First-principles data

Within HSE06, In-site Cr (Cr_In) in c-indium oxide (charge +2, spin 1/2, on the In site with 6 O at a mean 2.19 Å, about C2 symmetry, nucleus: O with 1 Cr at 1.73 Å and 2 In at 2.38 to 2.49 Å, 1.73 Å from the atom with the most spin, mean of 2 alike) is found to have an integrated p spin density inside the atomic PAW sphere of -0.087 electrons.

A Mg–Y defect pair (Mg_Hf–Y_Hf) in monoclinic hafnium oxide (charge 0, spin 1/2, about C1 symmetry, nucleus: O with 3 Hf at 2.05 to 2.14 Å, 3.28 Å from the atom with the most spin) was studied in HSE06, where its integrated p spin density inside the atomic PAW sphere equals 0.065 electrons.

Within HSE06, a La–H defect pair (La_Zr–H_i) in zirconium silicate in I41/amd (charge +2, spin 1, about C1 symmetry, nucleus: O with 1 Si at 1.60 Å, 1 Zr at 2.17 Å and 1 La at 2.41 Å, 2.33 Å from the atom with the most spin) (remark: the defect's images may have set the spin's place) is found to have an integrated p spin density inside the atomic PAW sphere of 0.163 electrons.

A N–Ti defect pair (N_O–Ti_Hf) in ordered Hf0.5Zr0.5O2 in Pc (polar orthorhombic phase, Hf and Zr in alternate (001) planes, charge 0, spin 1/2, on the O site with 2 Hf and 1 Zr at a mean 2.11 Å, about C1 symmetry, nucleus: O with 1 Hf at 2.10 Å, 2 Zr at 2.10 to 2.23 Å and 1 Ti at 2.32 Å, 2.69 Å from the atom with the most spin) was studied in HSE06 (remark: this charge is never the stable one), where its integrated p spin density inside the atomic PAW sphere equals 0.030 electrons.

A Zr–vacancy defect pair (Zr_Y–V_Y) in bixbyite yttrium oxide (charge -1, spin 1/2, on the Y site with 6 O at a mean 2.28 Å and the Y site with 6 O at a mean 2.28 Å, about C1 symmetry, nucleus: O with 4 Y at 2.26 to 2.32 Å, 2.79 Å from the atom with the most spin) was studied in HSE06 (remark: this charge is never the stable one), where its integrated p spin density inside the atomic PAW sphere equals 0.037 electrons.

Within HSE06, an Al–Hf defect pair (Al_Ge–Hf_Ge) in hexagonal germanium dioxide (charge 0, spin 1/2, about C1 symmetry, nucleus: O with 1 Al at 1.81 Å and 1 Hf at 2.03 Å, with the most spin) (remark: HSE06, which gave the structure, may spread the hole too far) is found to have an integrated p spin density inside the atomic PAW sphere of 0.563 electrons.

Within HSE06, a Ge–La defect pair (Ge_Al–La_Al) in alpha-alumina in R-3c (charge +2, spin 1/2, about C1 symmetry, nucleus: O with 4 Al at 1.88 to 2.24 Å and 1 O at 2.09 Å, with the most spin) is found to have an integrated p spin density inside the atomic PAW sphere of 0.460 electrons.

A Zn–Zn defect pair (Zn_Al–Zn_Al) in wurtzite aluminum nitride in P63mc (charge 0, spin 1, about Cs symmetry, nucleus: N with 3 Al at 1.90 Å and 1 Zn at 2.30 Å, 3.16 Å from the atom with the most spin) was studied in HSE06 (remark: sensitive to the k-mesh), where its integrated p spin density inside the atomic PAW sphere equals 0.432 electrons.

Ga-site Au (Au_Ga) in IGZO in P2/m (Ga and Zn ordered in rows, charge -1, spin 1/2, about Cs symmetry, nucleus: O with 2 Zn at 1.90 Å, 1 Ga at 1.94 Å and 1 Au at 2.35 Å, 2.35 Å from the atom with the most spin) was studied in HSE06, where its integrated p spin density inside the atomic PAW sphere equals 0.051 electrons.

Within HSE06, Be on Ga's site next to a vacancy of As in zinc-blende GaAs in F-43m (charge +1, spin 1/2, about Cs symmetry, nucleus: Be with 3 As at 2.20 to 2.21 Å, part of the defect, 4.4 Å from the atom with the most spin) (remark: this charge is never the stable one) is found to have an integrated p spin density inside the atomic PAW sphere of 0.004 electrons.

Zr-site Pt (Pt_Zr) in monoclinic zirconia in P21/c (charge -1, spin 1/2, about C1 symmetry, nucleus: O with 1 Pt at 2.15 Å and 3 Zr at 2.16 to 2.39 Å, 2.15 Å from the atom with the most spin) was studied in HSE06 (remark: this charge is never the stable one), where its integrated p spin density inside the atomic PAW sphere equals 0.007 electrons.

C on B's site next to Si on B's site in h-BN in P63/mmc (at the measured lattice, charge +1, spin 1/2, about C1 symmetry, nucleus: N with 1 C at 1.34 Å, 1 B at 1.48 Å and 1 Si at 1.74 Å, 1.74 Å from the atom with the most spin) was studied in HSE06, where its integrated p spin density inside the atomic PAW sphere equals 0.021 electrons.